Simulation summary

* Ba2CaSn2Sb4 (C2/m): r2SCAN+rVV10 intraband plasma frequency 2.71 eV, RMS Fermi velocity 5.45 ×10⁵ m/s, ρ·λ 41.7 ×10⁻¹⁶ Ω m², minimum plasma frequency 1.47 eV, largest principal plasma frequency 3.34 eV, ρ$_{0λ}$ along the best axis 29.2 ×10⁻¹⁶ Ω m²
* V4MoSe9S (R3m): r2SCAN+rVV10 enthalpy of formation -0.85 eV per atom
* RbSc$_2$InS$_4$ (P$\bar{6}$m2, no. 187): r2SCAN shifted to the HSE06 gap n$_o$(589 nm) 2.86, n (E ∥ c, λ = 589 nm) 2.84
* Ba$_3$Ni$_3$Ga$_8$ (Immm, no. 71): DFT-r2SCAN imaginary part of the interband dielectric function at 0.5 eV 48, imaginary part of the interband dielectric function at 0.75 eV 31, imaginary part of the interband dielectric function at 1 eV 24, imaginary part of the interband dielectric function at 1.25 eV 27, imaginary part of the interband dielectric function at 1.5 eV 28, imaginary part of the interband dielectric function at 2 eV 19
* Ba2Ga5Ge3 (P-4m2): DFT-r2SCAN Ba 5p orbital occupancy per atom 5.9, occupied Ba 5p band center relative to the Fermi level -14.08 eV, Ga 4s orbital occupancy per atom 1.2, occupied Ga 4s band center relative to the Fermi level -6.36 eV, Ga 4p orbital occupancy per atom 2.2, occupied Ga 4p band center relative to the Fermi level -3.50 eV
* La4SiSbSe2 (P2/m): r2SCAN+rVV10 ratio of absorption cross-section to particle volume for a small sphere suspended in water at wavelengths of 400 to 700 nm 13 μm²/μm³, ratio of absorption cross-section to particle volume for a small sphere suspended in water at wavelengths of 700 to 1350 nm 6.9 μm²/μm³
* Hf3Nb2Ga3 (P63/mcm): DFT-r2SCAN intraband plasma frequency 2.51 eV, RMS Fermi velocity 3.41 ×10⁵ m/s, ρ·λ 32.1 ×10⁻¹⁶ Ω m², minimum plasma frequency 2.15 eV, largest principal plasma frequency 3.11 eV, ρ$_{0λ}$ along the best axis 26.1 ×10⁻¹⁶ Ω m²
* ZrV$_5$P$_3$ (P2$_1$/m, no. 11): DFT-r2SCAN electronic density of states at the Fermi level N(E$_F$) 0.43 per eV per atom
* TlHoGeCl$_6$ (P312, no. 149): r2SCAN+rVV10 electron effective mass in the ab plane 2.0 mₑ, c-axis electron effective mass 1.1 mₑ
* Pd$_3$Pt$_2$Ag$_3$ (Immm, no. 71): DFT-r2SCAN unscreened Drude plasma frequency ħω_p 5.35 eV, smallest principal value of unscreened ħω_p 4.55 eV, energy of the lowest plasmon mode 22.35 eV, −ε$_1$/ε$_2$ at 633 nm 0.62, solar absorptance of an opaque sample 31 %, daylight transmittance of a 10 nm film 26 %
* La$_3$Ga$_2$Al (P4/mmm, no. 123): DFT-r2SCAN daylight transmittance of a 10 nm film 17 %, bandwidth of hyperbolic dispersion 0.00 eV, mean imaginary part of the interband dielectric function from 800 to 2500 nm 38
* Li$_2$PuPd$_2$P$_2$ (R$\bar{3}$m, no. 166): DFT-r2SCAN net magnetization 0.69 Bohr magnetons per atom